First-principles data

Crystal & Space group & Case & Functional & Remark & Result \\
\hline
monoclinic GaInSbAs & No. 6 & - & PBEsol & - & formation energy -0.13 eV per atom \\
cubic CuIrZrMg & No. 216 & - & HSE06 & without LO-TO splitting & highest zone-center phonon frequency 288 cm⁻¹ \\
β-lithium aluminide & No. 227 & - & PET-MAD-S 1.6 (machine-learned potential) & - & volume 15.9 Å³ per atom \\
LuPdSi & P63/mmc & - & N12 & - & bulk modulus 131 GPa \\
rhombohedral Ga$_3$B$_2$P$_3$Sb$_2$ & No. 160 & (0001) plane strained biaxially by -0.5% & PBEsol & - & density of states within about 0.2 eV of the Fermi level 0.124 states/eV per atom; energy relative to the unstrained cell 0.462 meV/atom; mean in-plane stress, positive in tension -0.828 GPa \\
Cs3RbK2Au3Cl3 & Cm & - & SCAN+rVV10 & - & mean electron effective mass 0.45 electron masses \\
tetragonal Al$_2$CaTe$_4$ & No. 97 & - & PET-OMAD-S (machine-learned potential) & without LO-TO splitting & highest zone-center phonon frequency 337 cm⁻¹ \\
monoclinic Ga$_2$Ca$_3$P$_4$ & No. 15 & - & HSE06 & - & theoretical band gap 1.68 eV \\
tetragonal Bi$_2$SnZn & No. 122 & -1.5% uniaxial deformation along [001] & PBEsol & - & lowest optical phonon at the zone centre (negative if imaginary) 23.63 cm⁻¹ \\
TaZnAg & P4/nmm & on the lattice of TaAuAg & PBEsol & - & mean distance to the nearest neighbour 2.826 Å; mean distance from the Zn site to its 12 nearest neighbours 2.847 Å \\
tetragonal Sr$_2$Cs$_2$PAs & No. 99 & - & PBEsol+D3(BJ) & - & volume 36.5 Å³ per atom \\
Ti2Cu2InGa & P-6m2 & on the lattice of Ti2Pd2InGa & PBEsol & - & resistivity from phonons at 300 K (in the basal plane) 129.5 μΩ cm; resistivity from phonons at 300 K (along c) 19.18 μΩ cm; electron-phonon coupling constant λ 0.575; electrons' mean free path at 300 K 2.592 nm \\